Relaxed structures from a DFT study of Ge on As's site at the As core of the 30° Shockley partial in GaAs (F-43m)

They can include metastable forms and reference structures, such as a clean host or a free molecule. Learned potentials proposed many of the starting structures, and made any amorphous part.

The defect in the dipole's cell (As287Ga288Ge, charge +1), relaxed in r2SCAN:
576
Lattice="21.4436 -19.6645 0.9696 20.3312 19.6645 -0.8532 0 0 16.0337" pbc="T T T"
As 12.493 9.409 -0.363
Ga 28.723 10.229 -0.289
As 17.191 6.132 -0.188
As 24.149 6.123 -0.156
Ga 19.51 6.939 -0.155
Ga 26.456 6.938 -0.207
As 19.485 9.396 -0.17
As 26.425 9.389 -0.214
Ga 14.826 10.214 -0.237
Ga 21.802 10.207 -0.164
As 14.854 12.677 -0.209
Ga 24.115 13.482 -0.159
Ga 17.25 3.677 -0.12
Ga 24.216 3.67 -0.099
As 21.805 12.664 -0.129
Ga 17.184 13.486 -0.139
As 17.252 15.945 -0.05
As 24.146 15.937 -0.082
Ga 22.024 0.398 0.046
Ga 19.582 16.777 -0.027
As 12.954 -0.447 0.13
Ga 15.196 0.404 0.06
Ga 26.863 -2.859 0.238
Ga 12.969 -2.903 0.288
As 29.296 -6.935 0.401
As 31.643 -3.587 0.394
Ga 10.734 -6.295 0.473
Ga 31.624 -6.069 0.494
As 10.745 -3.897 0.467
As 8.393 -7.004 0.59
Ga 6.113 -2.886 0.701
Ga 33.998 -2.811 0.858
As 6.142 -0.414 0.85
Ga 3.91 0.44 0.97
As 41.223 -0.423 1.1
Ga 38.934 0.412 1.165
As 4.222 2.886 1.204
As 34.164 -0.37 1.287
Ga 6.585 3.695 1.267
As 6.637 6.152 1.373
Ga 34.491 3.746 1.506
As 34.53 6.187 1.54
Ga 8.985 6.93 1.553
Ga 11.328 10.254 1.615
As 9.565 -0.618 1.736
As 11.418 2.798 1.673
As 32.192 2.991 1.678
As 13.684 6.127 1.717
Ga 29.909 6.997 1.673
As 29.892 9.435 1.692
Ga 13.729 3.666 1.791
As 27.622 6.134 1.789
Ga 16.01 6.942 1.801
Ga 22.989 6.936 1.849
As 15.997 9.401 1.78
As 22.959 9.391 1.836
Ga 18.321 10.211 1.832
Ga 25.27 10.205 1.798
As 25.264 12.657 1.828
As 18.429 2.856 1.908
As 25.382 2.855 1.91
Ga 20.74 3.669 1.919
Ga 27.68 3.678 1.85
As 20.676 6.124 1.857
As 18.338 12.67 1.868
Ga 20.657 13.487 1.884
Ga 23.03 16.776 1.948
As 23.219 -0.419 2.048
As 30.044 -0.41 1.953
Ga 25.521 0.402 2.009
As 20.712 15.945 1.971
As 16.278 -0.415 2.115
Ga 11.736 0.373 2.077
Ga 18.573 0.405 2.071
As 18.731 -16.789 2.211
Ga 21.044 -15.957 2.174
As 21.044 -3.684 2.191
Ga 16.402 -2.869 2.219
Ga 23.357 -2.872 2.193
As 21.111 -13.501 2.255
Ga 16.501 -12.669 2.315
Ga 23.432 -12.684 2.263
As 16.505 -10.219 2.338
As 23.454 -10.226 2.292
Ga 18.814 -9.405 2.293
Ga 25.779 -9.413 2.334
As 18.791 -6.952 2.276
As 25.77 -6.955 2.307
Ga 21.103 -6.139 2.259
As 14.11 -3.702 2.303
As 28.053 -3.679 2.285
Ga 30.374 -2.823 2.321
Ga 14.154 -6.154 2.353
Ga 28.096 -6.136 2.379
Ga 9.563 -2.976 2.401
Ga 32.17 0.652 2.383
As 30.45 -10.256 2.483
Ga 11.879 -9.442 2.469
As 11.863 -7.004 2.496
As 32.793 -6.934 2.534
Ga 7.237 -6.189 2.607
As 7.256 -3.748 2.659
Ga 7.524 0.398 2.743
Ga 35.133 -6.152 2.753
As 35.19 -3.692 2.842
Ga 37.544 -2.892 2.931
As 2.829 -0.423 2.975
Ga 0.548 0.421 3.039
As 37.79 -0.438 3.15
Ga 35.506 0.365 3.255
As 7.792 2.823 3.258
As 35.619 2.853 3.464
Ga 10.165 3.583 3.596
As 10.162 6.071 3.591
Ga 33.382 6.987 3.564
As 12.492 9.405 3.646
Ga 31.086 3.846 3.691
As 31.052 6.26 3.681
Ga 12.489 6.928 3.695
Ga 28.737 10.228 3.716
As 14.921 2.851 3.84
As 28.843 2.859 3.842
As 17.185 6.124 3.822
Ga 26.464 6.949 3.798
As 19.487 9.394 3.838
As 26.431 9.401 3.792
Ga 14.822 10.217 3.772
Ga 21.804 10.21 3.844
As 14.845 12.682 3.802
Ga 24.131 13.49 3.848
As 21.916 2.854 3.932
Ga 17.245 3.668 3.892
Ga 24.218 3.671 3.908
As 24.157 6.126 3.851
Ga 19.506 6.937 3.854
As 21.816 12.669 3.877
Ga 17.175 13.486 3.874
As 24.184 15.95 3.923
Ga 22.061 0.402 4.043
Ga 28.915 0.379 3.979
As 17.234 15.945 3.97
Ga 19.562 16.774 3.986
As 19.767 -0.417 4.065
As 26.629 -0.422 4.057
Ga 15.054 0.405 4.09
As 22.185 -16.781 4.174
Ga 17.579 -15.963 4.23
Ga 24.517 -15.952 4.181
As 17.577 -3.69 4.218
As 24.533 -3.69 4.221
Ga 19.879 -2.87 4.187
As 12.736 -0.436 4.196
As 17.643 -13.505 4.303
As 24.588 -13.495 4.271
Ga 19.954 -12.683 4.266
Ga 26.921 -12.68 4.335
As 19.969 -10.226 4.295
Ga 22.287 -9.411 4.292
As 15.329 -6.964 4.341
As 22.269 -6.955 4.273
Ga 17.632 -6.143 4.282
Ga 24.59 -6.145 4.297
Ga 12.937 -2.884 4.3
Ga 26.851 -2.867 4.254
As 13.053 -10.245 4.44
As 26.952 -10.219 4.354
Ga 15.351 -9.412 4.354
As 29.3 -6.932 4.409
As 31.66 -3.584 4.399
Ga 29.288 -9.407 4.46
Ga 10.674 -6.138 4.485
Ga 31.629 -6.068 4.5
As 10.634 -3.665 4.492
As 8.384 -6.99 4.597
Ga 6.176 -2.897 4.709
As 6.415 -0.432 4.811
Ga 34.038 -2.849 4.852
Ga 4.095 0.416 4.936
Ga 32.253 0.647 4.866
As 41.151 -0.424 5.13
Ga 38.864 0.415 5.208
As 4.25 2.875 5.202
As 34.378 -0.435 5.282
Ga 6.603 3.676 5.256
As 6.648 6.139 5.367
Ga 34.512 3.749 5.485
As 34.539 6.188 5.548
As 32.229 2.971 5.642
Ga 8.989 6.928 5.556
Ga 11.327 10.254 5.623
As 11.38 2.783 5.708
As 13.673 6.111 5.73
Ga 29.904 7.006 5.71
As 29.89 9.442 5.712
Ga 13.717 3.645 5.811
Ga 27.672 3.684 5.829
As 27.617 6.139 5.797
Ga 16.003 6.932 5.81
As 15.994 9.394 5.786
As 22.958 9.389 5.844
Ga 18.32 10.206 5.838
Ga 25.268 10.199 5.808
As 25.258 12.65 5.842
As 30.242 -0.354 5.949
As 18.435 2.857 5.913
As 25.376 2.856 5.919
Ga 20.745 3.67 5.925
As 20.678 6.124 5.864
Ga 22.99 6.935 5.854
As 18.341 12.665 5.872
Ga 20.661 13.486 5.888
Ga 23.036 16.781 5.942
Ga 18.593 0.406 6.043
Ga 25.485 0.401 6.047
As 20.718 15.944 5.969
As 16.304 -0.422 6.062
As 23.194 -0.422 6.075
As 18.717 -16.787 6.224
Ga 21.034 -15.954 6.186
As 21.042 -3.686 6.206
Ga 16.41 -2.875 6.211
Ga 23.353 -2.873 6.205
As 21.105 -13.499 6.265
Ga 16.507 -12.667 6.321
Ga 23.427 -12.676 6.273
As 23.454 -10.219 6.301
Ga 18.816 -9.405 6.305
Ga 25.781 -9.405 6.346
As 18.791 -6.952 6.29
As 25.778 -6.945 6.316
Ga 14.162 -6.162 6.347
Ga 21.102 -6.14 6.272
As 14.119 -3.711 6.284
As 28.077 -3.659 6.289
Ga 30.403 -2.787 6.32
Ga 11.628 0.38 6.267
As 16.508 -10.218 6.351
Ga 11.879 -9.445 6.442
As 11.866 -7.005 6.434
Ga 28.107 -6.122 6.385
As 30.451 -10.259 6.489
As 32.789 -6.934 6.544
Ga 7.231 -6.209 6.627
Ga 9.528 -3.009 6.617
As 7.226 -3.77 6.708
Ga 35.127 -6.151 6.773
As 35.174 -3.69 6.878
As 2.872 -0.415 6.913
Ga 7.351 0.432 6.942
Ga 37.523 -2.881 6.952
Ga 0.583 0.422 6.994
As 37.703 -0.42 7.205
As 9.518 -0.617 7.257
Ga 35.406 0.441 7.343
As 7.758 2.853 7.287
As 35.6 2.898 7.485
Ga 10.151 3.6 7.63
As 10.153 6.081 7.603
Ga 33.375 6.991 7.569
Ga 31.088 3.728 7.678
As 31.071 6.179 7.679
Ga 12.486 6.931 7.705
As 12.492 9.406 7.654
Ga 28.724 10.227 7.728
As 14.944 2.85 7.849
As 28.815 2.884 7.841
As 17.192 6.132 7.829
Ga 26.457 6.938 7.809
As 19.486 9.395 7.847
As 26.426 9.39 7.803
Ga 14.825 10.212 7.779
As 14.853 12.675 7.807
Ga 29.001 0.439 7.913
As 21.912 2.852 7.943
Ga 17.256 3.679 7.896
Ga 24.217 3.67 7.918
As 24.15 6.123 7.861
Ga 19.511 6.94 7.861
Ga 21.802 10.207 7.852
As 21.805 12.663 7.887
Ga 17.183 13.485 7.877
Ga 24.116 13.479 7.86
As 24.139 15.934 7.935
As 26.7 -0.409 8.034
As 17.251 15.944 7.966
Ga 19.581 16.777 7.989
As 19.727 -0.416 8.082
Ga 15.211 0.41 8.071
Ga 22.027 0.399 8.062
As 22.195 -16.782 8.173
Ga 17.578 -15.958 8.246
Ga 24.527 -15.955 8.18
As 17.563 -3.686 8.229
As 24.543 -3.682 8.227
Ga 19.867 -2.868 8.196
As 12.965 -0.457 8.16
As 17.642 -13.501 8.315
As 24.591 -13.499 8.271
Ga 19.953 -12.681 8.277
Ga 26.927 -12.695 8.335
As 19.973 -10.225 8.305
Ga 22.289 -9.408 8.302
As 22.275 -6.952 8.281
Ga 17.621 -6.14 8.292
Ga 24.595 -6.138 8.304
Ga 12.988 -2.919 8.304
Ga 26.863 -2.859 8.255
As 13.033 -10.227 8.446
As 26.953 -10.229 8.359
Ga 15.341 -9.412 8.363
As 15.315 -6.961 8.353
As 29.295 -6.936 8.418
As 31.642 -3.587 8.411
Ga 29.286 -9.41 8.466
Ga 10.733 -6.305 8.484
Ga 31.623 -6.07 8.511
As 10.757 -3.897 8.489
As 8.392 -7.005 8.608
Ga 6.106 -2.899 8.732
Ga 33.997 -2.812 8.875
As 6.143 -0.425 8.873
Ga 3.905 0.443 8.983
As 41.219 -0.423 9.113
Ga 38.931 0.412 9.18
As 4.223 2.886 9.221
As 34.162 -0.37 9.304
Ga 6.591 3.684 9.289
As 6.639 6.145 9.387
Ga 34.49 3.746 9.524
As 34.53 6.187 9.557
Ga 8.984 6.931 9.572
Ga 11.327 10.253 9.632
As 11.424 2.806 9.699
As 32.192 2.991 9.695
As 13.686 6.129 9.735
Ga 29.909 6.997 9.689
As 29.892 9.434 9.708
As 9.581 -0.626 9.789
Ga 13.739 3.67 9.813
As 27.622 6.134 9.805
Ga 16.012 6.943 9.819
As 15.998 9.401 9.797
Ga 18.321 10.211 9.848
Ga 25.27 10.204 9.816
As 25.263 12.655 9.846
As 18.431 2.857 9.925
As 25.382 2.856 9.926
Ga 20.742 3.67 9.935
Ga 27.68 3.678 9.867
As 20.677 6.124 9.874
Ga 22.989 6.936 9.865
As 22.96 9.391 9.853
As 18.337 12.67 9.885
Ga 20.657 13.486 9.901
As 30.043 -0.41 9.971
Ga 25.521 0.402 10.026
As 20.709 15.944 9.988
Ga 23.026 16.775 9.968
As 16.28 -0.415 10.13
As 23.22 -0.419 10.066
Ga 11.769 0.39 10.102
Ga 18.575 0.406 10.085
As 18.73 -16.789 10.227
Ga 21.043 -15.956 10.19
As 21.044 -3.684 10.209
Ga 16.407 -2.869 10.233
Ga 23.357 -2.871 10.21
As 21.11 -13.501 10.272
Ga 16.501 -12.669 10.332
Ga 23.431 -12.683 10.279
As 23.453 -10.226 10.309
Ga 18.814 -9.405 10.311
As 18.792 -6.952 10.294
As 25.769 -6.955 10.324
Ga 21.104 -6.139 10.277
As 14.116 -3.703 10.325
As 28.053 -3.679 10.302
Ga 30.373 -2.823 10.338
As 16.505 -10.22 10.356
Ga 25.778 -9.413 10.351
Ga 14.157 -6.157 10.368
Ga 28.095 -6.136 10.395
Ga 9.565 -3.018 10.43
Ga 32.169 0.652 10.4
As 30.449 -10.256 10.499
Ga 11.88 -9.446 10.481
As 11.866 -7.008 10.506
As 32.792 -6.934 10.55
Ga 7.236 -6.196 10.63
As 7.251 -3.753 10.685
Ga 35.133 -6.152 10.769
Ga 7.487 0.409 10.774
As 35.19 -3.692 10.859
Ga 37.544 -2.892 10.947
As 2.822 -0.424 10.985
Ga 0.543 0.422 11.05
As 37.789 -0.437 11.167
Ga 35.504 0.365 11.272
As 7.803 2.827 11.281
As 35.618 2.854 11.481
Ga 10.183 3.591 11.636
As 10.163 6.077 11.607
Ga 33.381 6.989 11.581
Ga 31.086 3.846 11.708
As 31.052 6.26 11.698
Ga 12.491 6.932 11.714
As 12.493 9.408 11.663
Ga 28.737 10.227 11.733
As 17.187 6.126 11.839
Ga 26.463 6.948 11.814
As 26.431 9.399 11.81
Ga 14.824 10.219 11.789
As 14.845 12.684 11.819
As 14.926 2.855 11.861
As 21.915 2.854 11.95
As 28.842 2.86 11.859
Ga 17.248 3.67 11.908
Ga 24.218 3.67 11.925
As 24.157 6.125 11.868
Ga 19.507 6.938 11.87
As 19.487 9.395 11.855
Ga 21.804 10.21 11.861
As 21.815 12.669 11.894
Ga 17.176 13.487 11.891
Ga 24.129 13.489 11.868
As 24.184 15.948 11.94
Ga 28.915 0.379 11.996
As 17.234 15.946 11.987
Ga 19.561 16.775 12.004
As 19.765 -0.417 12.082
As 26.628 -0.422 12.074
Ga 15.052 0.406 12.102
Ga 22.059 0.401 12.06
As 22.184 -16.781 12.19
Ga 17.578 -15.963 12.247
Ga 24.516 -15.951 12.2
As 17.576 -3.689 12.236
As 24.532 -3.69 12.238
Ga 19.877 -2.87 12.203
As 12.738 -0.426 12.224
As 17.643 -13.505 12.321
As 24.587 -13.495 12.287
Ga 19.954 -12.683 12.283
Ga 26.921 -12.682 12.349
As 19.969 -10.225 12.313
Ga 22.286 -9.41 12.309
As 22.269 -6.954 12.29
Ga 17.631 -6.141 12.299
Ga 24.589 -6.145 12.314
Ga 12.93 -2.878 12.315
Ga 26.851 -2.867 12.271
As 26.953 -10.22 12.368
Ga 15.351 -9.411 12.37
As 15.328 -6.962 12.36
As 29.3 -6.932 12.425
As 31.66 -3.584 12.416
As 13.051 -10.242 12.457
Ga 29.288 -9.406 12.477
Ga 10.678 -6.146 12.495
Ga 31.63 -6.068 12.516
As 10.638 -3.683 12.516
As 8.385 -6.993 12.617
Ga 6.175 -2.894 12.742
As 6.392 -0.429 12.836
Ga 34.038 -2.848 12.869
Ga 4.082 0.417 12.946
Ga 32.253 0.647 12.884
As 41.152 -0.424 13.146
Ga 38.864 0.415 13.225
As 4.249 2.875 13.218
As 34.378 -0.435 13.3
Ga 6.601 3.679 13.28
As 6.648 6.143 13.381
Ga 34.511 3.752 13.502
As 34.538 6.191 13.566
Ga 8.99 6.931 13.575
Ga 11.327 10.255 13.64
As 11.401 2.796 13.72
As 32.229 2.973 13.659
As 13.681 6.125 13.748
Ga 29.904 7.007 13.728
As 29.89 9.442 13.729
Ga 13.718 3.661 13.827
Ga 27.672 3.683 13.846
As 27.617 6.139 13.814
Ga 16.008 6.94 13.827
As 15.997 9.4 13.803
Ga 25.265 10.195 13.825
As 18.433 2.856 13.932
As 25.375 2.855 13.936
Ga 20.744 3.668 13.942
As 20.677 6.122 13.881
Ga 22.989 6.933 13.871
As 22.955 9.385 13.861
Ga 18.322 10.209 13.855
As 25.253 12.643 13.86
As 18.342 12.668 13.889
Ga 20.661 13.487 13.905
As 30.242 -0.354 13.966
As 20.719 15.946 13.986
Ga 23.037 16.782 13.961
As 16.297 -0.419 14.081
As 23.192 -0.422 14.092
Ga 18.587 0.405 14.059
Ga 25.483 0.401 14.064
As 18.717 -16.787 14.24
Ga 21.034 -15.955 14.203
As 21.04 -3.685 14.223
Ga 16.402 -2.872 14.227
Ga 23.352 -2.874 14.222
As 21.106 -13.499 14.282
Ga 16.507 -12.665 14.338
Ga 23.427 -12.676 14.29
As 23.454 -10.219 14.317
Ga 18.815 -9.404 14.322
As 18.789 -6.951 14.307
As 25.778 -6.946 14.333
Ga 21.101 -6.14 14.289
As 14.111 -3.704 14.303
As 28.077 -3.659 14.306
Ga 30.403 -2.787 14.337
Ga 11.554 0.37 14.271
As 16.506 -10.216 14.368
Ga 25.782 -9.406 14.362
Ga 14.158 -6.155 14.363
Ga 28.107 -6.122 14.402
As 30.451 -10.257 14.505
Ga 11.878 -9.441 14.46
As 11.864 -7.004 14.454
As 32.789 -6.932 14.561
Ga 7.222 -6.209 14.645
Ga 9.531 -2.957 14.628
As 7.238 -3.781 14.724
Ga 35.128 -6.15 14.79
As 35.175 -3.689 14.895
As 2.871 -0.414 14.93
Ga 37.524 -2.88 14.969
Ga 0.584 0.421 15.011
Ga 7.387 0.429 14.957
Ge 9.511 -0.608 15.205
As 37.705 -0.419 15.223
As 7.745 2.863 15.309
Ga 35.408 0.441 15.36
As 35.601 2.899 15.501
Ga 10.141 3.596 15.631
As 10.155 6.082 15.619
Ga 33.374 6.994 15.587
Ga 31.088 3.728 15.695
As 31.071 6.18 15.696
Ga 12.485 6.934 15.721
Ga 29.001 0.439 15.93
As 14.941 2.849 15.864
As 28.815 2.884 15.857
As 21.911 2.851 15.961
As 19.723 -0.415 16.099
As 26.7 -0.409 16.05
As 22.194 -16.782 16.189
Ga 24.526 -15.956 16.197
As 17.558 -3.683 16.246
As 24.543 -3.683 16.243
Ga 19.863 -2.868 16.213
Ga 17.579 -15.958 16.263
As 17.642 -13.501 16.332
As 24.592 -13.499 16.288
Ga 19.954 -12.681 16.294
As 19.973 -10.225 16.321
Ga 22.289 -9.408 16.319
As 22.275 -6.952 16.298
Ga 17.618 -6.138 16.309
Ga 24.596 -6.139 16.321
Ga 26.928 -12.694 16.351
As 26.954 -10.228 16.375
Ga 15.339 -9.409 16.38
As 15.311 -6.957 16.37
As 13.03 -10.223 16.465
Ga 29.287 -9.41 16.484
